DFT results

Q: What does PBE give for NbTa5N3 (Cm)?
A: The mean distance from Nb to its 3 nearest neighbours is 2.174 Å and the mean distance from Ta to its 3 nearest neighbours is 2.164 Å.

Q: What does r²SCAN give for Nb3Ta5C2N2 (Pm)?
A: The mean distance from Nb to its 3 nearest neighbours is 2.194 Å and the mean distance from Ta to its 3 nearest neighbours is 2.173 Å.